Relaxed structures from a DFT study of N on O's site near the interface of amorphous Al2O3 on amorphous InGaZn4O7

They can include metastable forms and reference structures, such as a clean host or a free molecule. Learned potentials proposed many of the starting structures, and made any amorphous part.

A periodic cell (Al104Ga22In22NO309Zn88, charge +5), relaxed in HSE06:
546
Lattice="11 11 0 -11 11 0 0 0 25.5228" pbc="T T T"
Zn 3.542 4.333 0.031
Al 3.634 12.338 0.027
Zn 3.584 15.38 0.04
Zn 0.56 1.336 0.14
O -2.428 7.763 0.176
Zn 0.569 12.334 0.155
O -5.528 14.784 0.152
O 5.525 14.892 0.155
O -2.405 18.78 0.234
Al -0.317 4.573 0.294
Zn 2.314 6.932 0.284
Al -0.28 15.583 0.341
Zn 2.31 17.921 0.271
Zn -0.469 7.888 0.426
Zn -5.903 8.653 0.356
Zn 5.107 8.666 0.409
Zn -0.444 18.895 0.424
Ga -4.352 11.5 0.495
Ga 6.668 11.512 0.496
In -3.423 5.847 0.644
O -3.984 9.734 0.564
O 7.032 9.747 0.603
O -7.8 8.812 0.746
In -3.376 16.857 0.686
O 3.203 8.816 0.771
O 3.004 5.595 1.398
O -4.978 7.219 1.411
Zn -2.389 13.335 1.37
Zn 8.636 13.324 1.389
O 3.002 16.607 1.425
O 6.023 7.223 1.452
O 3.976 12.85 1.688
O -7.076 12.867 1.654
O -0.563 1.552 1.791
O -0.573 12.585 1.793
O -3.228 4.003 2.034
O -3.246 15.006 2.042
O -0.153 4.456 2.081
O 0.837 7.598 2.12
In -3.271 8.467 2.107
O -4.13 12.373 2.098
O 6.883 12.377 2.103
O -0.133 15.489 2.126
O 0.837 18.609 2.098
In 7.72 8.466 2.155
In -5.291 14.188 2.233
In 5.739 14.214 2.215
Zn -6.54 6.558 2.343
Zn 4.46 6.525 2.357
Zn 1.331 5.691 2.483
Zn 1.357 16.73 2.541
O -2.337 6.616 2.578
Zn -8.654 8.876 2.559
Zn 2.334 8.882 2.568
O -2.343 17.605 2.606
Zn -0.375 10.91 2.687
Zn 10.65 10.893 2.742
O -1.486 9.367 2.963
O -9.346 10.678 2.989
O 1.65 10.698 2.98
Ga -7.958 11.953 2.995
Ga 3.054 11.963 3.012
O -1.51 20.36 3.007
Zn 0.323 2.79 3.123
Zn 0.326 13.8 3.148
O 4.859 4.866 3.277
O 4.911 15.914 3.261
Zn -0.562 7.678 3.51
Zn -0.543 18.678 3.501
In -2.097 4.83 3.619
O -7.215 7.927 3.607
O 3.771 7.919 3.61
O -4.056 9.596 3.649
In -2.072 15.812 3.627
O 6.911 9.59 3.695
O 2.157 2.416 3.787
O -6.615 11.023 3.826
Zn -4.692 11.652 3.838
Zn 6.284 11.656 3.819
O 2.175 13.43 3.799
O 4.362 10.996 3.887
O 5.483 13.56 4.301
O 1.906 5.422 4.378
Zn -5.768 9.008 4.415
Zn 5.206 9.004 4.45
O -5.477 13.536 4.358
O 1.953 16.47 4.426
In 3.463 14.892 4.509
In 3.43 3.842 4.577
Ga -2.38 10.026 4.602
Ga 8.619 10.022 4.637
O -0.835 3.396 4.655
O -0.768 11.211 4.739
O -0.797 14.428 4.68
Zn -5.242 5.791 4.781
O 10.262 11.168 4.763
Zn -5.242 16.699 4.791
O 0.941 19.405 4.837
O 0.946 8.45 4.888
Zn 1.011 10.432 4.92
O -1.077 6.345 5.029
Zn 2.546 7.216 4.965
Zn -9.923 10.361 4.989
O -1.072 17.37 5.048
Zn 2.623 18.312 5.072
O -3.453 5.021 5.28
O 7.623 11.458 5.345
O -3.434 16.014 5.274
O -3.358 11.429 5.387
O 6.336 7.379 5.506
O -4.637 7.404 5.568
In 0.338 4.84 5.682
Zn -6.757 11.526 5.701
Zn 4.161 11.54 5.729
In 0.376 15.859 5.714
O -2.065 8.677 5.833
Ga -2.87 6.89 5.904
Zn 9.381 12.565 5.862
Ga -2.872 17.862 5.87
O -2.116 19.697 5.917
O 4.605 4.645 6.044
Zn -1.606 12.534 5.96
O 4.621 15.683 6.011
In 6.395 14.265 6.101
O -5.999 9.755 6.209
O -8.617 11.177 6.167
O 2.303 11.182 6.183
In -4.564 14.217 6.166
O 4.86 9.699 6.357
In -0.215 18.995 6.538
O 1.717 3.533 6.591
In -0.237 8 6.571
O 1.715 14.583 6.706
O 3.181 7.543 6.78
Zn 1.433 1.613 6.894
Zn -4.416 10.789 6.911
Zn 6.511 10.869 6.857
O 5.287 12.517 6.924
O 3.269 18.664 6.858
Zn 2.708 9.426 6.984
O -5.647 12.463 7.035
Zn 1.493 12.668 7.044
Zn 5.168 7.902 7.065
O 8.171 13.554 7.076
Zn -5.652 8.139 7.213
O -2.802 13.487 7.17
O 0.488 6.161 7.378
Zn -8.15 9.584 7.405
O 0.513 17.181 7.408
O -0.349 1.378 7.547
O -0.31 12.404 7.644
O -2.359 6.903 7.746
O -2.364 17.864 7.714
O 0.847 20.295 7.682
O 0.897 9.214 7.783
Zn 4.523 16.25 7.846
Zn 4.613 5.057 7.941
O 5.888 14.843 8.246
O -4.799 15.021 8.17
Zn 2.191 6.819 8.26
Zn 2.207 17.896 8.264
Zn -1.275 2.83 8.449
Ga 1.854 3.768 8.419
O -4.275 9.621 8.448
O -5.446 6.736 8.539
O 5.576 6.701 8.48
O 7.031 10.187 8.528
Zn 4.471 13.329 8.483
Ga 1.837 14.882 8.54
Zn 0.092 10.762 8.616
Zn -6.801 12.227 8.585
Zn -1.322 13.856 8.579
Zn 0.107 21.786 8.624
Zn 7.122 13.361 8.715
Zn -3.836 5.683 8.83
Zn -0.919 5.765 8.81
In 8.291 8.62 8.85
Zn -4.045 13.362 8.789
Zn -3.747 16.634 8.752
O -8.525 13.101 8.878
O 2.595 13.186 8.877
Zn -0.816 16.756 8.907
O 2.994 5.052 9.014
O -7.17 10.34 8.953
O 3.022 16.142 9.098
O -2.406 4.462 9.185
In -2.709 8.508 9.181
O 0.229 3.985 9.251
O 0.271 15.01 9.442
O -2.292 15.531 9.386
O -1.488 10.131 9.668
O 9.543 10.07 9.688
O 4.527 9.164 9.859
O 5.686 12.554 9.876
O 2.373 7.449 10.036
O -5.366 12.492 9.973
O 2.505 18.683 9.952
Zn -5.324 10.287 10.087
Zn 5.742 10.586 10.056
O 8.611 13.047 10.09
O -2.485 13.095 10.112
O -0.701 7.103 10.215
Zn 5.62 7.654 10.181
O 1.252 10.926 10.242
O -9.864 10.963 10.295
O -0.454 18.092 10.253
O -3.47 18.349 10.317
O -3.54 7.093 10.449
Zn -5.555 7.324 10.4
In 2.72 9.486 10.716
In -8.151 9.634 10.711
Ga 8.497 11.293 10.656
Ga -2.445 11.39 10.766
Ga -2.662 3.755 10.911
Zn 3.116 5.045 10.993
In -8.864 12.676 10.968
In 2.206 12.677 10.969
Ga 0.899 7.149 11.053
Ga -2.662 14.779 11.106
Ga 1.153 18.262 11.086
Zn 0.156 4.18 11.192
Zn 3.413 16.146 11.184
O -6.225 8.905 11.278
Zn -0.298 9.866 11.342
O -3.807 10.383 11.327
Zn -0.253 20.896 11.338
Ga 5.417 13.546 11.39
Ga -5.661 13.579 11.422
O 3.704 14.201 11.408
O 6.619 14.918 11.434
O -4.489 15.06 11.43
Zn 0.25 15.493 11.416
O 7.083 10.504 11.452
O -7.388 14.245 11.462
O 3.638 11.216 11.634
Zn -1.988 18.102 11.559
O -1.53 4.881 11.787
Zn -2.109 6.924 11.796
O -6.119 6.172 11.944
O -7.553 11.35 11.872
O -1.561 16.096 11.918
O 1.344 5.547 11.988
O 1.164 8.718 11.975
O 0.658 13.67 12.039
O 1.218 19.832 12.029
O 0.598 2.541 12.087
O 5.238 6.727 12.067
O -1.21 11.375 12.137
O 1.665 16.764 12.103
O 9.573 11.275 12.19
N 4.019 6.434 12.259
O -1.587 8.646 12.614
O -1.533 19.643 12.67
Zn -4.622 5.362 12.799
Ga -0.858 12.96 12.934
O -2.543 13.716 12.856
Zn -4.296 16.339 12.894
Ga -0.843 1.769 13.014
Zn -6.255 7.908 12.996
Zn -3.249 9.602 13.001
Zn 8.016 9.85 13.038
O -5.35 12.661 13.1
O 5.63 12.709 13.14
O -2.399 2.785 13.225
O 3.445 6.95 13.183
Al 4.119 11.636 13.25
Al -6.851 11.604 13.436
O -3.017 6.205 13.621
Zn 0.058 8.655 13.675
Zn 0.121 19.685 13.704
Zn -1.802 4.708 13.774
Al 1.218 5.421 13.816
O 2.958 12.741 13.86
Zn -1.321 16.623 13.868
O -3.081 17.419 13.852
O 3.033 18.618 13.899
Zn 1.475 13.996 13.977
Al 2.05 17.135 14.038
O -4.596 8.356 14.115
Ga -3.879 13.38 14.082
Zn 4.284 14.229 14.071
Ga 7.099 13.428 14.227
O 2.838 15.523 14.206
O 0.431 6.904 14.322
O -7.741 12.765 14.324
O -4.778 15.075 14.349
Zn 1.534 2.548 14.373
O -0.031 4.211 14.353
O 2.636 4.552 14.41
O -6.724 10.06 14.363
Zn -6.746 14.4 14.362
O 6.207 15.09 14.35
O -0.163 15.224 14.354
O 0.312 17.865 14.364
O 0.045 1.308 14.492
O 5.829 8.261 14.455
O 1.065 10.08 14.467
O 4.118 10.383 14.464
O -3.723 10.681 14.614
O -0.191 12.733 14.58
O 7.204 10.485 14.68
O -9.703 9.785 14.821
Al -3.352 7.345 14.976
Al -8.118 9.012 14.969
Al 7.24 7.393 15.183
Al -5.164 9.808 15.254
Al 5.656 9.848 15.348
Zn 4.25 7.591 15.353
Al 2.572 10.321 15.386
Al 0.189 11.294 15.367
Al -10.683 11.028 15.624
O -1.865 8.036 15.755
O -3.222 12.954 15.787
O 7.771 12.812 15.851
Al -0.165 6.848 16.004
O 9.697 10.359 15.962
Al -2.929 11.253 16.048
Al -0.138 14.816 16.038
Al 5.932 15.823 16.026
O 4.425 16.697 16.027
O 1.995 17.037 16.018
O -1.242 10.669 16.148
Al 8.09 11.095 16.063
O 4.566 14.152 16.095
Al 3.056 15.438 16.127
Al -4.812 15.582 16.122
Al -0.114 4.181 16.214
O 1.594 14.28 16.191
Al 0.406 17.718 16.157
O -2.394 18.866 16.194
O 1.523 3.171 16.295
Al 2.556 4.68 16.314
O -1.392 5.568 16.278
O 3.703 6.074 16.262
O -4.086 6.422 16.278
O 2.969 8.91 16.323
O -6.175 14.413 16.309
O -4.641 17.321 16.295
O 1.594 11.532 16.402
O 1.02 5.581 16.464
O -7.837 8.472 16.605
O 5.397 11.188 16.632
O -5.584 11.27 16.564
O -4.649 8.951 16.712
O -0.694 16.474 16.697
O 6.013 8.825 16.85
O -3.28 15.244 16.929
O -3.713 4.137 16.959
O 0.329 8.277 17.031
Al -1.227 9.114 16.995
O 0.309 19.238 17.049
Al -1.347 19.939 17.048
O -10.116 11.551 17.114
O -1.081 3.103 17.171
Al 4.961 12.807 17.18
Al -6.071 12.871 17.205
O -1.003 13.873 17.199
Al 1.832 13.01 17.398
Al 3.494 17.498 17.39
Al -2.675 5.456 17.483
Al -2.878 13.591 17.529
Al 8.051 13.624 17.506
Al 1.633 1.992 17.597
Al -2.164 16.38 17.681
Al -4.626 7.543 17.845
Al 1.935 8.678 17.754
O 7.744 10.804 17.775
O -3.256 11.008 17.777
Al 6.453 7.399 17.941
O 3.138 15.692 17.918
Al 1.912 19.692 17.861
Al 3.647 6.163 17.998
Al -4.92 10.303 17.997
O 3.408 12.518 17.986
O -7.666 12.561 17.953
O 3.039 4.549 18.104
Al 6.076 10.166 18.09
O -4.682 13.455 18.234
O 6.254 13.323 18.279
O -6.016 6.62 18.443
O -3.295 6.664 18.634
O 2.549 7.313 18.635
O -3.143 17.511 18.591
O 2.355 18.172 18.585
O 5.186 6.391 18.705
O -1.493 9.443 18.697
O -1.443 20.42 18.744
O 2.115 10.12 18.76
O 1.191 13.798 18.833
O -8.744 10.061 18.863
O 8.918 12.839 18.917
O 1.102 2.9 19.012
Al -0.788 3.132 19.048
O -1.933 4.582 19.014
O -2.082 12.885 19.038
O -5.063 8.885 19.086
Al -0.643 14.016 19.095
O 6.104 8.735 19.224
O -1.684 15.527 19.18
Al -2.039 11.136 19.276
Al 8.984 11.105 19.254
O -5.856 11.24 19.33
Al 3.345 11.313 19.284
Al -7.633 11.37 19.277
O 5.093 11.044 19.387
Al 2.583 15.153 19.475
Al 2.507 4.063 19.732
Al -5.136 14.065 19.801
Al 5.769 14.093 19.77
O 1.147 5.358 20.043
O 1.178 16.206 20.034
O -4.554 4.699 20.051
Al -2.831 5.637 20.146
Al -5.802 5.941 20.065
O 0.759 8.415 20.139
Al -0.973 8.478 20.064
O 3.968 14.083 20.118
Al -0.957 19.488 20.13
O -6.946 14.054 20.195
O -4.41 15.627 20.216
Al -2.723 16.561 20.226
O 0.767 19.412 20.16
O -0.312 11.244 20.268
O 10.698 11.266 20.3
Al 2.046 17.924 20.315
Al 5.315 5.825 20.366
Al 2.01 7.014 20.353
Al -9.795 10.157 20.448
Al 1.17 10.152 20.429
O -1.593 6.948 20.461
O -1.637 17.979 20.516
Al -5.97 8.627 20.577
O -3.214 10.801 20.57
O 7.795 10.856 20.581
O 3.582 16.564 20.615
O 3.615 5.543 20.677
Al 5.107 8.594 20.669
O -8.514 11.421 20.809
O 2.472 11.363 20.811
O -0.548 3.109 20.912
Al -4.856 11.312 20.895
Al 6.133 11.333 20.93
O -0.343 13.97 20.92
O -7.688 8.302 20.954
O 3.357 8.313 20.997
O -5.133 7.16 21.176
O -4.965 13.039 21.22
O 5.908 13.057 21.183
Al 0.474 4.467 21.387
O 5.908 7.13 21.355
Al 0.635 15.33 21.434
Al -0.262 1.499 21.633
O -1.472 9.162 21.628
O -5.711 9.975 21.65
O 5.337 9.961 21.718
Al -0.219 12.395 21.7
O -1.476 20.18 21.685
O 2.108 3.827 21.927
Al -6.587 13.574 21.909
Al 4.246 13.629 21.873
O -2.661 5.574 22.009
O 1.84 6.656 22.139
O 2.247 14.728 22.062
O -2.58 16.53 22.081
O 1.836 17.588 22.112
Al -1.964 7.306 22.177
Al -2.566 10.464 22.236
Al 8.453 10.522 22.248
Al -1.97 18.284 22.243
O -10.016 10.056 22.38
O 0.938 10.08 22.369
Al 3.262 5.332 22.523
O -1.751 12.123 22.52
O 9.259 12.168 22.535
Al 3.31 16.327 22.504
Al -8.635 11.32 22.59
Al 2.367 11.299 22.604
Al -8.021 8.059 22.721
Al 2.995 8.062 22.768
O -6.997 12.12 22.795
O 3.971 12.133 22.791
O -6.266 15.077 22.831
O 4.73 15.086 22.816
O 1.083 1.642 22.869
O -0.255 4.865 22.951
O -3.357 7.95 22.995
O -4.141 11.278 22.997
O 6.862 11.333 22.999
O 1.092 12.6 22.964
O -0.172 15.765 22.966
O -6.778 6.827 23.14
Al -5.01 7.218 23.071
O 7.665 7.886 23.123
O 4.204 6.808 23.224
Al 5.985 7.215 23.214
Al -2.079 4.618 23.332
O -0.568 7.5 23.283
O -0.544 18.48 23.289
Al -0.364 9.302 23.397
Al -5.919 10.527 23.391
Al 5.085 10.556 23.415
O -3.428 14.371 23.427
O 7.553 14.399 23.389
Al -2.002 15.549 23.377
Al -0.361 20.3 23.381
O -7.717 9.824 23.471
O 3.263 9.833 23.499
Al -3.096 12.642 23.537
Al 7.909 12.687 23.542
Al 0.802 6.361 23.646
Al 0.831 17.34 23.639
Al 1.62 3.261 23.7
Al 1.666 14.264 23.781
O -2.007 9.939 23.895
O 8.992 9.966 23.913
Al -4.943 15.195 24.044
Al 6.049 15.228 23.994
O 2.252 5.061 24.052
O -5.23 8.856 24.084
O 5.767 8.87 24.134
O 2.308 16.095 24.088
O -4.452 5.887 24.207
O 1.921 7.873 24.21
O 1.939 18.859 24.177
O -4.479 16.854 24.312
Al -3.285 8.89 24.548
Al 7.749 8.906 24.6
O -8.01 13.718 24.691
O 3.033 13.731 24.766
O 0.371 3.156 25.036
Al -8.87 9.557 24.972
Al 2.123 9.567 25.013
O -1.931 4.761 25.11
O 0.307 9.54 25.108
O -5.947 11.386 25.084
O 5.064 11.397 25.097
O 0.42 14.166 25.105
O -1.895 15.737 25.146
O 0.317 20.525 25.088
O -2.978 12.459 25.26
O 8.018 12.499 25.263
O 0.368 6.143 25.424
O -8.821 11.315 25.439
O 0.382 17.142 25.418
O 2.192 11.31 25.512
Al -7.377 12.345 25.507
